First-principles data

| Crystal | Space group | Case | Functional | Vacuum work function [eV] |
|---|---|---|---|---|
| As1 Nb1 P1 Ta1(100) surface | Imm2 | film thickness 6.7 Å | DFT-PBEsol | 4.81 |